Hf2TaC3 (C2/m) (element: H) was studied in r²SCAN, where its average binding energy of interstitial H equals -1.49 eV, its volume expansion upon H insertion equals 9.5 % and its hydrogen uptake in atoms per formula unit equals 2.
Within r²SCAN, hexagonal GaTi₄N₃ (No. 194) (element: H) is found to have an average binding energy of interstitial H of -0.19 eV, a volume expansion upon H insertion of 4.6 % and a hydrogen uptake in atoms per formula unit of 2.
triclinic Ca₃₂Ti₇NbN₃₂ (No. 1) (element: H) was studied in r²SCANh, where its average binding energy of interstitial H equals 1.40 eV, its volume expansion upon H insertion equals 0.0 %, its hydrogen uptake in atoms per formula unit equals 1 and its calculated E_g after H filling equals 2.60 eV.